Calculated properties

## rhombohedral Ge1 I2 Sc2 in R-3m, no. 166
AMSET without the carriers' screening of phonons (r²SCAN's bands fitted to HSE06's, with spin-orbit coupling) results
share of polar phonons in the pure crystal's scattering of holes at 900 K: 90 %
ratio of the best axis's peak power factor with holes at 900 K by AMSET to the worst axis's at that doping: 80.5
peak power factor with holes at 900 K by AMSET along the best axis: 15.1 μW/(cm K²)
conductivity with 10¹⁹ holes per cm³ at 900 K by AMSET: 161 S/cm
mobility with 10¹⁹ holes per cm³ at 900 K by AMSET: 15 cm²/(V s)

## orthorhombic As1 Mg2 N3 in Cmc2_1, no. 36
AMSET without the carriers' screening of phonons (r²SCAN's bands fitted to HSE06's, with spin-orbit coupling) results
share of polar phonons in the pure crystal's scattering of holes at 900 K: 79 %
ratio of the best axis's peak power factor with holes at 900 K by AMSET to the worst axis's at that doping: 2.7
peak power factor with holes at 900 K by AMSET along the best axis: 12.5 μW/(cm K²)
conductivity with 10¹⁹ holes per cm³ at 900 K by AMSET: 3 S/cm
mobility with 10¹⁹ holes per cm³ at 900 K by AMSET: 2 cm²/(V s)

## monoclinic Cd2 Cs2 S3 in C2/m, no. 12
AMSET without the carriers' screening of phonons (r²SCAN's bands fitted to HSE06's, with spin-orbit coupling) results
share of polar phonons in the pure crystal's scattering of holes at 900 K: 95 %
ratio of the best axis's peak power factor with holes at 900 K by AMSET to the worst axis's at that doping: 9.3
peak power factor with holes at 900 K by AMSET along the best axis: 3.1 μW/(cm K²)
conductivity with 10¹⁹ holes per cm³ at 900 K by AMSET: 1 S/cm
mobility with 10¹⁹ holes per cm³ at 900 K by AMSET: 0.0 cm²/(V s)

## LiZnPS4 in I-4
AMSET without the carriers' screening of phonons (r²SCAN's bands fitted to HSE06's, with spin-orbit coupling) results
share of polar phonons in the pure crystal's scattering of holes at 900 K: 98 %
ratio of the best axis's peak power factor with holes at 900 K by AMSET to the worst axis's at that doping: 2.1
peak power factor with holes at 900 K by AMSET along the best axis: 4.7 μW/(cm K²)
conductivity with 10¹⁹ holes per cm³ at 900 K by AMSET: 2 S/cm
mobility with 10¹⁹ holes per cm³ at 900 K by AMSET: 1 cm²/(V s)

## orthorhombic O7 Sn2 Zn3 in Cmc2_1, no. 36
AMSET without the carriers' screening of phonons (r²SCAN's bands fitted to HSE06's, with spin-orbit coupling) results
share of polar phonons in the pure crystal's scattering of holes at 900 K: 99 %
ratio of the best axis's peak power factor with holes at 900 K by AMSET to the worst axis's at that doping: 1.2
peak power factor with holes at 900 K by AMSET along the best axis: 1.1 μW/(cm K²)
conductivity with 10¹⁹ holes per cm³ at 900 K by AMSET: 0.00 S/cm
mobility with 10¹⁹ holes per cm³ at 900 K by AMSET: 0.0 cm²/(V s)

## tetragonal barium tungsten oxide
AMSET without the carriers' screening of phonons (r²SCAN's bands fitted to HSE06's, with spin-orbit coupling) results
share of polar phonons in the pure crystal's scattering of holes at 900 K: 99 %
ratio of the best axis's peak power factor with holes at 900 K by AMSET to the worst axis's at that doping: 1.6
peak power factor with holes at 900 K by AMSET along the best axis: 1.4 μW/(cm K²)
conductivity with 10¹⁹ holes per cm³ at 900 K by AMSET: 0.00 S/cm
mobility with 10¹⁹ holes per cm³ at 900 K by AMSET: 0.0 cm²/(V s)

## rhombohedral O6 Pd1 Sr4 in R-3c, no. 167
AMSET without the carriers' screening of phonons (r²SCAN's bands fitted to HSE06's, with spin-orbit coupling) results
share of polar phonons in the pure crystal's scattering of holes at 900 K: 99 %
ratio of the best axis's peak power factor with holes at 900 K by AMSET to the worst axis's at that doping: 1.4
peak power factor with holes at 900 K by AMSET along the best axis: 1.5 μW/(cm K²)
conductivity with 10¹⁹ holes per cm³ at 900 K by AMSET: 0.00 S/cm
mobility with 10¹⁹ holes per cm³ at 900 K by AMSET: 0.0 cm²/(V s)

## monoclinic Ge2 O6 Ti1 in C2/c, no. 15
AMSET without the carriers' screening of phonons (r²SCAN's bands fitted to HSE06's, with spin-orbit coupling) results
share of polar phonons in the pure crystal's scattering of holes at 900 K: 99 %
ratio of the best axis's peak power factor with holes at 900 K by AMSET to the worst axis's at that doping: 1.9
peak power factor with holes at 900 K by AMSET along the best axis: 2.3 μW/(cm K²)
conductivity with 10¹⁹ holes per cm³ at 900 K by AMSET: 0.00 S/cm
mobility with 10¹⁹ holes per cm³ at 900 K by AMSET: 0.0 cm²/(V s)

## orthorhombic Ba1 O7 Si2 Zn2 in Cmcm, no. 63
AMSET without the carriers' screening of phonons (r²SCAN's bands fitted to HSE06's, with spin-orbit coupling) results
share of polar phonons in the pure crystal's scattering of holes at 900 K: 100 %
ratio of the best axis's peak power factor with holes at 900 K by AMSET to the worst axis's at that doping: 5.7
peak power factor with holes at 900 K by AMSET along the best axis: 1.0 μW/(cm K²)
conductivity with 10¹⁹ holes per cm³ at 900 K by AMSET: 0.00 S/cm
mobility with 10¹⁹ holes per cm³ at 900 K by AMSET: 0.0 cm²/(V s)

## LT-TiPtGe
AMSET without the carriers' screening of phonons (r²SCAN's bands fitted to HSE06's, with spin-orbit coupling) results
share of polar phonons in the pure crystal's scattering of holes at 900 K: 89 %
ratio of the best axis's peak power factor with holes at 900 K by AMSET to the worst axis's at that doping: 1.0
peak power factor with holes at 900 K by AMSET along the best axis: 59.8 μW/(cm K²)
conductivity with 10¹⁹ holes per cm³ at 900 K by AMSET: 24 S/cm
mobility with 10¹⁹ holes per cm³ at 900 K by AMSET: 15 cm²/(V s)

## rhombohedral Hg1 In4 P4 S1 in R3m, no. 160
AMSET without the carriers' screening of phonons (r²SCAN's bands fitted to HSE06's, with spin-orbit coupling) results
share of polar phonons in the pure crystal's scattering of holes at 900 K: 95 %
ratio of the best axis's peak power factor with holes at 900 K by AMSET to the worst axis's at that doping: 1.7
peak power factor with holes at 900 K by AMSET along the best axis: 22.7 μW/(cm K²)
conductivity with 10¹⁹ holes per cm³ at 900 K by AMSET: 14 S/cm
mobility with 10¹⁹ holes per cm³ at 900 K by AMSET: 9 cm²/(V s)

## Ga2TeS2 in I41md
AMSET without the carriers' screening of phonons (r²SCAN's bands fitted to HSE06's, with spin-orbit coupling) results
share of polar phonons in the pure crystal's scattering of holes at 900 K: 95 %
ratio of the best axis's peak power factor with holes at 900 K by AMSET to the worst axis's at that doping: 1.4
peak power factor with holes at 900 K by AMSET along the best axis: 3.9 μW/(cm K²)
conductivity with 10¹⁹ holes per cm³ at 900 K by AMSET: 1 S/cm
mobility with 10¹⁹ holes per cm³ at 900 K by AMSET: 1 cm²/(V s)

## chalcopyrite MgSnP2
AMSET without the carriers' screening of phonons (r²SCAN's bands fitted to HSE06's, with spin-orbit coupling) results
share of polar phonons in the pure crystal's scattering of holes at 900 K: 86 %
ratio of the best axis's peak power factor with holes at 900 K by AMSET to the worst axis's at that doping: 1.1
peak power factor with holes at 900 K by AMSET along the best axis: 31.4 μW/(cm K²)
conductivity with 10¹⁹ holes per cm³ at 900 K by AMSET: 20 S/cm
mobility with 10¹⁹ holes per cm³ at 900 K by AMSET: 13 cm²/(V s)

## ZnAlAsSe in R3m
AMSET without the carriers' screening of phonons (r²SCAN's bands fitted to HSE06's, with spin-orbit coupling) results
share of polar phonons in the pure crystal's scattering of holes at 900 K: 91 %
ratio of the best axis's peak power factor with holes at 900 K by AMSET to the worst axis's at that doping: 1.4
peak power factor with holes at 900 K by AMSET along the best axis: 23.9 μW/(cm K²)
conductivity with 10¹⁹ holes per cm³ at 900 K by AMSET: 19 S/cm
mobility with 10¹⁹ holes per cm³ at 900 K by AMSET: 12 cm²/(V s)

## monoclinic ordered In0.75Ga0.25N in Cm, no. 8
AMSET without the carriers' screening of phonons (r²SCAN's bands fitted to HSE06's, with spin-orbit coupling) results
share of polar phonons in the pure crystal's scattering of holes at 900 K: 93 %
ratio of the best axis's peak power factor with holes at 900 K by AMSET to the worst axis's at that doping: 1.2
peak power factor with holes at 900 K by AMSET along the best axis: 25.0 μW/(cm K²)
conductivity with 10¹⁹ holes per cm³ at 900 K by AMSET: 9 S/cm
mobility with 10¹⁹ holes per cm³ at 900 K by AMSET: 5 cm²/(V s)

## perovskite barium metastannate
AMSET without the carriers' screening of phonons (r²SCAN's bands fitted to HSE06's, with spin-orbit coupling) results
share of polar phonons in the pure crystal's scattering of holes at 900 K: 98 %
ratio of the best axis's peak power factor with holes at 900 K by AMSET to the worst axis's at that doping: 1.0
peak power factor with holes at 900 K by AMSET along the best axis: 6.3 μW/(cm K²)
conductivity with 10¹⁹ holes per cm³ at 900 K by AMSET: 1 S/cm
mobility with 10¹⁹ holes per cm³ at 900 K by AMSET: 1 cm²/(V s)

## wurtzite-derived magnesium germanium nitride
AMSET without the carriers' screening of phonons (r²SCAN's bands fitted to HSE06's, with spin-orbit coupling) results
share of polar phonons in the pure crystal's scattering of holes at 900 K: 89 %
ratio of the best axis's peak power factor with holes at 900 K by AMSET to the worst axis's at that doping: 1.6
peak power factor with holes at 900 K by AMSET along the best axis: 5.2 μW/(cm K²)
conductivity with 10¹⁹ holes per cm³ at 900 K by AMSET: 3 S/cm
mobility with 10¹⁹ holes per cm³ at 900 K by AMSET: 2 cm²/(V s)

## rhombohedral Ge1 O3 Si1 in R-3, no. 148
AMSET without the carriers' screening of phonons (r²SCAN's bands fitted to HSE06's, with spin-orbit coupling) results
share of polar phonons in the pure crystal's scattering of holes at 900 K: 97 %
ratio of the best axis's peak power factor with holes at 900 K by AMSET to the worst axis's at that doping: 1.1
peak power factor with holes at 900 K by AMSET along the best axis: 2.7 μW/(cm K²)
conductivity with 10¹⁹ holes per cm³ at 900 K by AMSET: 12 S/cm
mobility with 10¹⁹ holes per cm³ at 900 K by AMSET: 7 cm²/(V s)